With r2SCAN+rVV10, we obtain for a sheet of SnPt2S2Te3Se (-1.2% uniaxial strain along a shortest lattice vector) a mean electron effective mass of 0.89 m_e.
Calculations on tetragonal PdPt (#141) (+3.6% shear strain between [001] and [110]) with revPBE yield a density of states within about 0.2 eV of the Fermi level of 2.003 states/eV per atom, a mean Fermi velocity of 2.553 10⁵ m/s, an energy relative to the unstrained cell of 4.535 meV/atom and a shear stress of 2.690 GPa.